{"compound": "Cd3SnSe4", "space_group": "No. 121", "system": "uniaxial strain ε = -2% along [100]", "method": "LDA", "atomic volume [A^3/atom]": 29.2}
{"compound": "Al4NPAs2", "space_group": "No. 111", "method": "GGA-PBEsol", "atomic volume [A^3/atom]": 18.4}
{"compound": "La2O", "space_group": "No. 186", "method": "r²SCAN", "atomic volume [A^3/atom]": 26.0}
{"compound": "Ta2NbC2Si", "space_group": "No. 107", "method": "r²SCAN", "atomic volume [A^3/atom]": 14.1}
{"compound": "Na2CoSnI6", "space_group": "No. 146", "method": "mTASK", "magnetization M [μ_B/atom]": 0.30}
{"compound": "InGaZnO4", "space_group": "No. 160", "system": "(0001) plane strained biaxially by -2%", "method": "r2SCAN+D3(BJ)", "calculated band-gap energy [eV]": 1.73, "experiment": "unstrained InGaZnO4 (phase not stated): band gap 3.4 eV"}
{"compound": "ZrCuSn", "space_group": "P63/mmc", "method": "r²SCAN", "atomic volume [A^3/atom]": 18.6}
{"compound": "CsAgPbF6", "space_group": "No. 149", "method": "SevenNet-l3i5 (machine-learned potential)", "Hill shear modulus [GPa]": 6.13, "VRH-averaged elastic modulus E [GPa]": 16.51, "elastic stiffness coefficient c11 [GPa]": 31.61, "elastic stiffness coefficient c12 [GPa]": 21.69, "elastic stiffness coefficient c13 [GPa]": 12.77, "elastic stiffness coefficient c33 [GPa]": 17.47}